Ir3Hf2Mg (space group P4/mmm), (1 0 1) slab, 9.0 Å thin film / WC (remark: doubtful: it includes the strain energy of another functional's geometry) / surface energy 2.47 J m-2
Ir2AuZn3 (space group P4/mmm), In substituting for Zn (next to 4 Au, 4 Ir and 6 Zn), 1 in 12 / optB86b-vdW / DOS within ~0.4 eV of E_F 0.313 states/eV per atom
Sn3FeLa (space group I4mm) / vdW-DF2 / DOS within ~0.2 eV of E_F 0.575 states/eV per atom
La2BaO2 (space group I4/mmm) / MACE-MPA-0 (machine-learned potential) / incompressibility 34 GPa
Rb4SSe (space group R-3m), (11-20) slab, 5.5 Å thin film / HSE06 / ionization potential (IP) 3.56 eV
nickel disulfide (space group Pnnm), (1 0 0) slab, 9.0 Å thin film / HSE06 / calculated VBM–CBM gap 0.00 eV; vs expt.: bulk NiS2 (pyrite, Pa-3): band gap 0.3 eV
KRbSb2S4 (space group C2), (1 0 0) slab, 11.4 Å thin film / r2SCAN+D3(BJ) / surface energy 0.37 J m-2
In2Ni8P (space group P4/mmm) / AM05 / DOS within ~0.4 eV of E_F 0.857 states/eV per atom